## amorphous Al2O3 with 7.2 OH per nm², reaction C6H15Si* + H2 → C6H16Si + H* at a full inhibitor layer of butyl(dimethylamino)dimethylsilane (bound by SiMe2(nBu)(NMe2) + H* → SiC6H15* + C2H7N; 2.7 per nm²), 1.11 nm² cell, gas at 10 Pa
transition-state theory on r2SCAN+rVV10 results
remark: this method missed its lab check on layers' densities and losses; one patch of a glass that a learned potential made; the slab has a lower form; with estimated vibrations
log10 of the net rate per site in s⁻¹, ignoring competing reactions (150 °C): -24.3
log10 of the net rate per site in s⁻¹, ignoring competing reactions (250 °C): -19.2
log10 of the net rate per site in s⁻¹, ignoring competing reactions (350 °C): -15.8
log10 of the net rate per site in s⁻¹, ignoring competing reactions (450 °C): -13.2

## bare Ru(0001), reaction CCTBA → Co2(CO)5(C6H10)* + CO* (CCTBA = dicobalt hexacarbonyl tert-butylacetylene) at a full inhibitor layer of aniline (bound by aniline → C6H6N* + ½ H2; 1.9 per nm²), 1.57 nm² cell, gas at 10 Pa
transition-state theory on optB88-vdW//r2SCAN+rVV10 results
remark: not checked against measurements; from a constrained structure, not a true saddle; the top may be a constrained point on the way into the layer; with estimated vibrations
Arrhenius activation energy of the reaction from the adsorbed state (250 °C): 0.05 eV
log10 of the rate constant of the reaction from the adsorbed state in s⁻¹ (250 °C): 9.3
log10 of the reaction probability per collision (250 °C): 0.0

## Mo(110) + (2×1)-O(3-fold hollow) at θ = 1/2, reaction HfCp(NMe2)3 → C11H22HfN3* + H* (by C-H scission, on the surface's metal atoms; HfCp(NMe2)3 = (cyclopentadienyl)tris(dimethylamido)hafnium), 1.12 nm² supercell
optB88-vdW//r2SCAN+rVV10 results
remark: r2SCAN+rVV10 missed its lab check on barriers; a lower path may exist; crowded by its periodic images; other bonds change too
activation barrier (from the adsorbed state): 0.73 eV

## amorphous RuO$_2$ film on Ru(0001) bearing 3.8 OH/nm² (model of the native oxide on Ru), reaction O-H* + HfCpCl3 → O-HfCl3* + CpH (HfCpCl3 = trichloro(cyclopentadienyl)hafnium), in-plane cell area 1.57 nm², pressure of the gas 10 Pa
transition-state theory on r2SCAN+rVV10 results
remark: this method missed its lab check on sticking probabilities; a structure isn't fully relaxed; one patch of a glass that a learned potential made
log10 of the reverse rate constant in s⁻¹ (250 °C): 8.4
log10 of the reaction probability per collision (250 °C): 0.0

## bare TiN(100) slab, MoCl5 adsorbed on a full inhibitor layer of octylphosphonic acid (bound by OctPO3H2 → PC8H18O3* + ½ H2; 5.0 per nm²), less one molecule per cell,, in-plane cell area 1.78 nm², pressure of the gas 10 Pa
transition-state theory on optB88-vdW//r2SCAN+rVV10 results
remark: not checked against measurements; each molecule is taken to wait as the bound ion; the adsorbed precursor is ionized, so this holds only at about one per cell; with estimated vibrations
log10 of the equilibrium fractional coverage by the intact molecule, ignoring reactions (400 °C): -1.7

## amorphous Si$_3$N$_4$ functionalized with fluorine at 4.3 atoms/nm² and NH at 4.3 groups/nm², reaction N-H* + RuCp2 → N-Ru(C5H5)* + CpH (RuCp2 = bis(cyclopentadienyl)ruthenium), 1.16 nm² supercell
ωB97M-V//r2SCAN+rVV10 results
remark: not checked against measurements; its edge-sharing tetrahedra may be unusually reactive; one patch of a glass that a learned potential made; the slab has a lower form
reaction energy (from the separated reactants to the adsorbed products): 0.92 eV
reaction energy (from the separated reactants to the separated products): 2.63 eV
desorption energy of the gaseous product: 1.71 eV

## wurtzite CoO(0001) with 5.7 bridging OH per nm² (a model of cobalt's native oxide), reaction O-H* + SiMe2(NMe2)2 → O-SiMe2(NMe2)* + HNMe2 (SiMe2(NMe2)2 = bis(dimethylamino)dimethylsilane), 1.40 nm² cell, gas at 10 Pa
transition-state theory on optB88-vdW//r2SCAN+rVV10 results
remark: r2SCAN+rVV10 missed its lab check on sticking probabilities; a lower path may exist; this method nearly closes the oxide's gap; with estimated vibrations
log10 of the reverse rate constant in s⁻¹ (250 °C): -2.1
log10 of the reaction probability per collision (250 °C): -6.6

## amorphous HfO$_2$ with 6.7 OH per 100 Å² of surface, reaction [C4H9S]* + LaCp3 → C5H5* + [C4H9S]La(C5H5)2* (LaCp3 = tris(cyclopentadienyl)lanthanum) at a full inhibitor layer of butanethiol (bound by BuSH + OH* → C4H9S* + H2O; 3.3 per nm²), in-plane cell area 1.19 nm², pressure of the gas 10 Pa
transition-state theory on ωB97M-V//r2SCAN+rVV10 results
remark: not checked against measurements; an unconfirmed saddle; one patch of a glass that a learned potential made; with estimated vibrations
Arrhenius activation energy of the reaction from the adsorbed state (250 °C): 1.33 eV
log10 of the rate constant of the reaction from the adsorbed state in s⁻¹ (250 °C): 0.3
log10 of the forward rate per site in s⁻¹, ignoring the reverse reaction (250 °C): -0.5